Relaxed structures from a DFT study of Sb on As's site at the As core of the 90° Shockley partial in GaAs (F-43m)

They can include metastable forms and reference structures, such as a clean host or a free molecule. Learned potentials proposed many of the starting structures, and made any amorphous part.

The defect in the dipole's cell (As287Ga288Sb, charge -1, net moment 1 μB), relaxed in r2SCAN:
576
Lattice="19.6274 -19.6999 0.0151 21.968 19.6999 -0.0305 0 0 16.0337" pbc="T T T"
As 22.622 -13.54 0.008
Ga 17.999 -12.71 0.01
As 10.977 -10.256 0.018
As 17.967 -10.251 0.009
As 24.873 -10.239 0.004
Ga 20.287 -9.435 0.009
As 20.32 -6.978 0.012
As 27.188 -7 0.007
Ga 22.636 -6.153 0.01
Ga 29.488 -6.214 0.023
Ga 8.595 -6.114 0.015
Ga 15.701 -6.141 0.003
As 29.521 -3.773 0.015
As 8.503 -3.658 0.015
As 15.827 -3.685 0
As 22.75 -3.698 0.014
Ga 3.811 -2.864 0.009
Ga 18.187 -2.871 0.007
Ga 25.065 -2.862 0.005
As 18.524 -0.428 0.008
As 25.393 -0.419 -0.006
Ga 1.113 0.416 0.014
Ga 20.844 0.418 -0.005
As 28.149 2.84 -0.007
As 35.436 2.823 -0.006
As 21.14 2.867 0.005
As 14.358 2.998 -0.005
Ga 16.641 3.745 0.005
Ga 23.474 3.702 0.004
Ga 37.747 3.709 -0.019
As 30.594 6.09 0.018
As 16.712 6.179 0.008
As 23.582 6.159 0.003
Ga 19.005 6.987 0.001
Ga 25.912 6.977 0.006
Ga 32.93 6.951 -0.007
As 12.133 9.411 -0.012
As 19.025 9.434 0
As 25.946 9.439 -0.002
Ga 14.431 10.201 0.023
Ga 21.321 10.263 -0.008
Ga 28.272 10.263 0.006
As 21.282 12.718 -0.016
As 28.246 12.728 -0.01
Ga 16.688 13.462 -0.018
Ga 23.583 13.544 -0.018
As 3.453 -0.413 0.074
Ga 7.909 0.399 0.057
Ga 30.555 3.591 0.064
As 14.406 12.637 0.057
Ga 31.838 -3.129 0.157
Ga 13.884 0.617 0.274
Sb 32.363 -0.596 0.643
Ga 11.641 0.609 1.306
As 34.798 -0.613 1.759
Ga 12.177 -6.049 1.943
As 12.239 -3.568 1.853
As 10.968 2.931 1.898
Ga 8.704 7.012 1.949
As 16.982 -16.817 2.003
Ga 19.285 -15.984 2.01
As 19.17 -13.532 2.01
As 26.045 -13.505 1.99
Ga 14.465 -12.747 2.012
Ga 21.476 -12.714 2.01
As 14.463 -10.263 2.008
As 21.439 -10.259 2.01
As 28.306 -10.258 1.993
Ga 30.616 -9.508 2.005
Ga 9.815 -9.388 2.025
Ga 16.798 -9.435 2.015
Ga 23.741 -9.431 2.012
As 30.606 -7.083 2.01
As 16.836 -6.967 2.022
As 23.766 -6.98 2.013
As 9.827 -6.896 2.014
Ga 19.173 -6.155 2.018
Ga 26.072 -6.168 2.009
As 5.026 -3.667 2.021
As 19.296 -3.696 2.027
As 26.159 -3.713 2.009
Ga 35.118 -3.037 1.995
Ga 21.631 -2.862 2.016
Ga 28.464 -2.913 2.021
Ga 14.682 -2.81 1.984
As 21.918 -0.412 2.02
As 28.702 -0.448 1.976
Ga 17.495 0.406 2.04
Ga 24.256 0.428 1.983
Ga 39.295 0.431 1.966
As 4.238 2.873 1.997
As 17.716 2.863 2.01
As 24.623 2.873 2.009
Ga 34.141 3.566 2.004
Ga 20.019 3.693 2.013
Ga 26.999 3.675 2.012
Ga 6.492 3.754 1.961
Ga 13.211 3.818 1.973
As 20.129 6.149 2.007
As 27.081 6.145 2.01
As 34.094 6.071 1.99
As 13.27 6.236 2.004
Ga 29.431 6.943 2.03
Ga 15.576 6.977 2.011
Ga 22.437 6.985 2.007
As 15.584 9.411 2.022
As 22.473 9.444 2
As 29.461 9.433 2.008
Ga 17.872 10.236 2.005
Ga 24.786 10.273 2
As 17.835 12.683 1.997
As 24.761 12.734 1.991
Ga 20.118 13.521 1.989
Ga 27.079 13.573 1.996
As 20.011 15.974 1.973
Ga 22.289 16.816 1.973
As 21.976 19.273 1.981
Ga 32.897 -6.314 2.111
Ga 7.346 -2.789 2.062
As 15.205 -0.401 2.065
Ga 4.652 0.425 2.063
As 31.675 2.798 2.14
As 32.863 -3.888 2.209
As 7.034 -0.336 2.203
Ga 30.922 0.449 2.522
As 11.753 -0.361 3.635
Ga 11.19 -2.75 3.914
As 38.11 -0.429 3.911
Ga 35.739 0.415 3.862
Ga 9.857 3.802 3.927
As 9.846 6.233 3.945
As 20.44 -16.823 4.013
Ga 22.732 -15.993 4.019
As 15.676 -13.541 4.01
As 22.619 -13.543 4.015
Ga 17.999 -12.717 4.012
Ga 24.91 -12.72 4.01
As 10.979 -10.258 4.023
As 17.97 -10.259 4.014
As 24.865 -10.274 4.012
Ga 27.161 -9.476 4.002
Ga 13.302 -9.386 4.004
Ga 20.29 -9.44 4.014
As 20.325 -6.984 4.017
As 27.156 -7.043 4.012
As 13.321 -6.898 3.984
Ga 29.466 -6.332 4.012
Ga 22.638 -6.154 4.015
Ga 15.678 -6.11 4.025
Ga 8.673 -5.999 4.025
As 29.448 -3.917 4.005
As 36.246 -3.779 4.017
As 22.753 -3.7 4.016
As 15.772 -3.644 4.037
As 8.7 -3.492 4.029
Ga 3.788 -2.875 4.014
Ga 18.154 -2.853 4.029
Ga 25.067 -2.876 4.012
As 3.451 -0.42 4.016
As 25.307 -0.421 4.01
Ga 1.136 0.423 3.992
Ga 27.606 0.399 3.952
As 28.135 2.829 4.042
As 14.283 2.867 3.962
As 21.147 2.87 4.018
As 35.419 2.856 3.985
As 7.573 2.999 3.99
Ga 16.58 3.676 4.008
Ga 23.48 3.706 4.012
Ga 37.753 3.701 3.97
As 16.683 6.129 4.013
As 23.593 6.168 4.009
Ga 32.936 6.947 4.004
Ga 12.137 7.014 4.007
Ga 18.982 6.956 4.009
Ga 25.923 6.994 4.009
As 12.13 9.44 4.012
As 19.014 9.408 4.004
As 25.968 9.464 4.002
Ga 14.443 10.181 4.036
Ga 21.31 10.248 4.004
Ga 28.299 10.305 4.004
As 21.275 12.703 3.993
As 28.306 12.79 3.994
Ga 16.694 13.473 4.011
Ga 23.574 13.533 3.992
As 23.461 15.987 3.98
Ga 18.857 16.815 3.97
As 18.498 -0.409 4.094
Ga 14.05 0.394 4.053
Ga 20.839 0.42 4.053
Ga 30.552 3.639 4.134
As 30.586 6.12 4.073
As 14.431 12.606 4.07
Ga 31.662 -3.049 4.206
Ga 8.072 0.61 4.29
As 31.117 -0.645 4.773
Ga 10.309 0.601 5.33
As 28.832 -0.619 5.807
As 34.795 -0.478 5.89
Ga 39.267 0.42 5.923
As 10.939 2.923 5.909
As 16.961 -16.824 6.008
Ga 19.272 -15.995 6.016
As 19.161 -13.539 6.02
As 26.044 -13.502 6.028
Ga 14.507 -12.701 6.015
Ga 21.47 -12.721 6.021
As 21.432 -10.266 6.021
As 28.309 -10.258 6.007
As 14.484 -10.233 6.004
Ga 30.612 -9.482 6.032
Ga 9.816 -9.389 6.027
Ga 16.816 -9.423 6.016
Ga 23.734 -9.441 6.015
As 30.604 -7.052 6.04
As 16.853 -6.964 6.014
As 23.755 -6.992 6.021
As 9.826 -6.898 6.027
Ga 19.187 -6.152 6.02
Ga 26.061 -6.2 6.02
Ga 12.173 -6.051 6.008
As 26.124 -3.755 6.025
As 5.001 -3.697 6.01
As 19.314 -3.698 6.02
As 12.226 -3.565 6.007
Ga 28.424 -3.026 5.999
Ga 21.65 -2.864 6.025
Ga 35.083 -2.944 5.994
Ga 7.307 -2.809 6.012
As 21.969 -0.417 6.04
Ga 24.286 0.438 6.034
As 4.234 2.879 6.012
As 17.692 2.86 6.021
As 24.613 2.884 6.025
Ga 13.23 3.711 5.975
Ga 20.01 3.685 6.018
Ga 26.971 3.701 6.019
Ga 34.235 3.69 6.026
Ga 6.498 3.758 6.02
As 20.122 6.144 6.015
As 13.256 6.16 5.996
As 27.072 6.165 6.021
As 34.154 6.154 6.005
Ga 15.557 6.946 6.018
Ga 8.709 7.004 5.967
Ga 22.433 6.976 6.012
Ga 29.412 6.989 6.048
As 15.581 9.384 6.033
As 22.469 9.434 6.008
As 29.452 9.463 6.02
Ga 17.872 10.213 6.009
Ga 24.783 10.26 6.006
As 17.846 12.658 6.002
As 24.752 12.718 5.996
Ga 20.121 13.526 5.995
Ga 27.067 13.55 5.992
As 20.015 15.983 5.977
Ga 22.294 16.826 5.982
As 21.989 19.286 5.963
Ga 32.902 -6.296 6.074
As 32.871 -3.862 6.132
Ga 14.636 -2.782 6.063
As 6.753 -0.4 6.094
Ga 4.476 0.416 6.053
Ga 17.311 0.416 6.089
As 31.907 2.829 6.129
As 14.919 -0.332 6.207
Ga 32.561 0.439 6.405
As 10.199 -0.386 7.638
Ga 10.814 -2.773 7.914
Ga 35.928 0.38 7.865
Ga 9.871 3.772 7.929
As 20.433 -16.824 8.022
Ga 22.724 -15.994 8.025
As 15.679 -13.531 8.022
As 22.625 -13.536 8.025
Ga 18.001 -12.709 8.026
Ga 24.907 -12.675 8.019
As 10.98 -10.248 8.034
As 17.97 -10.248 8.026
As 24.88 -10.232 8.021
Ga 13.313 -9.413 8.013
Ga 20.291 -9.432 8.026
Ga 27.185 -9.431 8.011
As 20.326 -6.974 8.029
As 27.204 -6.985 8.025
As 13.354 -6.941 7.991
Ga 29.51 -6.196 8.042
Ga 8.595 -6.112 8.032
Ga 15.703 -6.138 8.021
Ga 22.644 -6.149 8.029
As 36.239 -3.798 7.979
As 8.503 -3.657 8.033
As 15.83 -3.683 8.018
As 22.767 -3.69 8.032
As 29.564 -3.741 8.039
Ga 3.813 -2.863 8.027
Ga 18.19 -2.869 8.029
Ga 25.09 -2.862 8.032
As 18.529 -0.425 8.031
As 25.494 -0.418 7.968
As 38.231 -0.437 7.952
Ga 1.118 0.418 8.033
Ga 20.851 0.419 8.027
Ga 27.886 0.414 7.957
As 35.445 2.822 8.008
As 7.628 2.88 8
As 21.14 2.869 8.026
As 28.182 2.858 7.995
As 14.357 2.998 8.013
Ga 16.64 3.745 8.024
Ga 23.472 3.705 8.029
Ga 37.754 3.709 7.996
As 30.597 6.115 8.036
As 9.84 6.206 7.966
As 16.712 6.178 8.025
As 23.581 6.162 8.023
Ga 12.137 6.981 7.997
Ga 19.004 6.987 8.02
Ga 25.911 6.977 8.027
Ga 32.936 6.961 8.01
As 12.132 9.412 8.009
As 19.026 9.433 8.019
As 25.946 9.439 8.017
Ga 14.434 10.19 8.031
Ga 21.322 10.263 8.011
Ga 28.269 10.271 8.025
As 21.284 12.718 8.002
As 28.245 12.733 8.008
Ga 16.691 13.46 7.995
Ga 23.585 13.545 8.001
As 23.477 16 7.989
Ga 18.856 16.798 7.98
As 3.456 -0.413 8.092
Ga 7.91 0.399 8.075
Ga 30.586 3.627 8.082
As 14.413 12.623 8.059
Ga 31.881 -3.025 8.191
Ga 13.881 0.618 8.294
As 32.449 -0.633 8.651
Ga 11.639 0.61 9.325
As 34.724 -0.624 9.739
As 12.239 -3.566 9.87
As 10.966 2.931 9.916
As 16.983 -16.816 10.019
Ga 19.287 -15.983 10.027
As 19.172 -13.53 10.027
As 26.046 -13.503 10.008
Ga 14.471 -12.741 10.028
Ga 21.478 -12.711 10.027
As 14.467 -10.259 10.024
As 21.443 -10.256 10.027
As 28.305 -10.254 10.012
Ga 30.613 -9.499 10.025
Ga 9.816 -9.385 10.043
Ga 16.802 -9.431 10.032
Ga 23.745 -9.425 10.029
As 30.602 -7.073 10.037
As 16.841 -6.963 10.039
As 23.776 -6.974 10.031
As 9.828 -6.893 10.031
Ga 19.179 -6.151 10.035
Ga 26.082 -6.158 10.029
Ga 12.177 -6.047 9.96
As 5.026 -3.666 10.04
As 19.308 -3.691 10.043
As 26.186 -3.703 10.034
Ga 35.12 -3.041 9.998
Ga 21.648 -2.857 10.035
Ga 14.682 -2.809 10.001
As 28.808 -0.451 10.014
As 21.978 -0.409 10.024
Ga 24.344 0.421 9.995
Ga 39.285 0.431 9.97
As 4.238 2.874 10.015
As 17.715 2.865 10.029
As 24.64 2.872 10.02
Ga 34.149 3.576 10.009
Ga 20.018 3.696 10.032
Ga 27.017 3.663 10.037
Ga 6.492 3.756 9.978
Ga 13.21 3.818 9.99
As 27.089 6.138 10.023
As 34.103 6.079 10.004
As 13.269 6.237 10.022
As 20.128 6.151 10.025
Ga 8.704 7.015 9.966
Ga 15.576 6.977 10.028
Ga 22.436 6.986 10.026
Ga 29.434 6.952 10.049
As 15.584 9.41 10.036
As 22.473 9.444 10.019
As 29.461 9.439 10.025
Ga 17.871 10.237 10.022
Ga 24.786 10.273 10.019
As 17.834 12.685 10.014
As 24.762 12.734 10.009
Ga 20.117 13.522 10.005
Ga 27.079 13.574 10.016
As 20.008 15.975 9.988
Ga 22.286 16.817 9.989
As 21.969 19.274 9.991
Ga 32.901 -6.332 10.1
Ga 28.498 -2.907 10.052
Ga 7.346 -2.789 10.079
As 15.204 -0.4 10.083
Ga 4.655 0.426 10.08
Ga 17.494 0.408 10.059
As 31.71 2.789 10.119
As 32.886 -3.916 10.188
As 7.036 -0.336 10.22
Ga 31.101 0.397 10.379
As 11.751 -0.361 11.653
Ga 11.19 -2.75 11.931
As 38.1 -0.43 11.912
Ga 35.718 0.407 11.869
Ga 9.856 3.803 11.944
As 20.44 -16.822 12.03
Ga 22.732 -15.991 12.036
As 15.676 -13.542 12.027
As 22.621 -13.54 12.032
Ga 17.998 -12.717 12.029
Ga 24.912 -12.715 12.027
As 10.981 -10.258 12.039
As 17.972 -10.258 12.03
As 24.87 -10.267 12.03
Ga 27.165 -9.462 12.021
Ga 13.304 -9.385 12.02
Ga 20.292 -9.438 12.031
As 20.331 -6.981 12.033
As 27.167 -7.027 12.033
As 13.323 -6.896 12
Ga 29.469 -6.281 12.039
Ga 15.68 -6.108 12.04
Ga 22.645 -6.148 12.033
Ga 8.673 -5.999 12.042
As 29.49 -3.865 12.049
As 36.238 -3.77 12.033
As 22.77 -3.695 12.033
As 8.699 -3.492 12.047
Ga 3.785 -2.875 12.031
Ga 18.158 -2.851 12.042
Ga 25.088 -2.865 12.04
As 3.449 -0.42 12.03
As 25.388 -0.418 12.026
Ga 1.134 0.423 12.003
As 14.283 2.868 11.978
As 21.154 2.869 12.03
As 35.414 2.853 11.995
As 7.573 2.999 12.007
Ga 16.579 3.679 12.025
Ga 23.489 3.699 12.027
Ga 37.749 3.697 11.985
As 16.681 6.133 12.032
As 9.845 6.234 11.962
As 23.597 6.163 12.023
Ga 32.938 6.948 12.017
Ga 12.136 7.017 12.023
Ga 18.981 6.958 12.027
Ga 25.927 6.988 12.023
As 12.129 9.443 12.029
As 19.011 9.411 12.022
As 25.969 9.459 12.017
Ga 14.443 10.182 12.048
Ga 21.308 10.249 12.021
Ga 28.3 10.303 12.023
As 21.272 12.705 12.011
As 28.306 12.788 12.013
Ga 16.688 13.48 12.025
Ga 23.572 13.533 12.009
As 23.458 15.987 11.996
Ga 18.853 16.816 11.984
As 15.776 -3.643 12.051
As 18.514 -0.408 12.101
Ga 14.049 0.394 12.069
Ga 20.862 0.417 12.051
Ga 27.727 0.367 12.059
As 28.154 2.822 12.059
Ga 30.562 3.623 12.119
As 30.594 6.109 12.074
As 14.428 12.605 12.074
Ga 31.746 -3.042 12.173
Ga 8.072 0.611 12.307
As 31.345 -0.667 12.549
Ga 10.309 0.601 13.347
As 34.849 -0.469 13.935
Ga 39.265 0.42 13.93
As 10.94 2.924 13.926
As 16.956 -16.825 14.025
Ga 19.269 -15.996 14.032
As 19.161 -13.539 14.037
As 26.044 -13.502 14.045
Ga 14.507 -12.7 14.031
Ga 21.469 -12.72 14.037
As 21.433 -10.264 14.038
As 28.308 -10.258 14.023
As 14.484 -10.232 14.021
Ga 30.609 -9.477 14.047
Ga 9.816 -9.392 14.044
Ga 16.816 -9.423 14.032
Ga 23.735 -9.435 14.031
As 16.853 -6.964 14.029
As 23.761 -6.985 14.039
As 9.827 -6.901 14.044
Ga 19.187 -6.152 14.035
Ga 26.066 -6.176 14.038
Ga 12.173 -6.052 14.024
As 5 -3.698 14.027
As 19.314 -3.699 14.033
As 26.154 -3.732 14.048
As 12.226 -3.565 14.023
Ga 21.65 -2.865 14.035
Ga 28.441 -2.906 14.023
Ga 35.08 -2.94 14.022
Ga 7.306 -2.81 14.029
As 28.94 -0.529 13.965
As 21.973 -0.419 14.043
Ga 24.294 0.428 14.032
As 4.234 2.878 14.028
As 17.694 2.86 14.034
As 24.622 2.877 14.037
Ga 13.231 3.712 13.992
Ga 20.013 3.683 14.03
Ga 26.983 3.698 14.035
Ga 34.228 3.692 14.038
Ga 6.498 3.758 14.036
As 20.124 6.143 14.03
As 13.256 6.161 14.011
As 27.075 6.162 14.035
As 34.156 6.156 14.021
Ga 8.709 7.005 13.983
Ga 15.556 6.953 14.037
Ga 22.436 6.973 14.026
As 22.469 9.432 14.023
As 29.456 9.451 14.035
Ga 17.869 10.218 14.026
Ga 24.784 10.257 14.021
As 17.84 12.664 14.018
As 24.751 12.717 14.011
Ga 20.116 13.528 14.012
Ga 27.066 13.549 14.01
As 20.009 15.986 13.995
Ga 22.29 16.826 13.998
As 21.988 19.287 13.972
As 30.601 -7.049 14.055
Ga 32.906 -6.308 14.086
As 32.879 -3.888 14.135
Ga 14.637 -2.782 14.078
As 6.752 -0.4 14.111
Ga 4.473 0.416 14.068
Ga 17.317 0.416 14.096
As 31.896 2.847 14.117
Ga 29.419 6.972 14.058
As 15.576 9.394 14.053
As 14.924 -0.332 14.22
Ga 32.593 0.477 14.246
As 10.198 -0.387 15.655
Ga 10.814 -2.774 15.93
Ga 27.761 0.393 15.926
Ga 35.974 0.392 15.902
Ga 9.872 3.772 15.945
As 20.43 -16.825 16.039
Ga 22.721 -15.996 16.042
As 15.678 -13.532 16.04
Ga 24.903 -12.68 16.036
Ga 13.31 -9.418 16.03
Ga 27.176 -9.442 16.027
As 13.352 -6.944 16.007
As 36.234 -3.796 16.006
As 38.263 -0.435 15.973
As 7.629 2.88 16.016
As 9.84 6.206 15.982
Ga 12.138 6.981 16.012
As 23.475 15.999 16.004
Ga 18.854 16.799 16.003
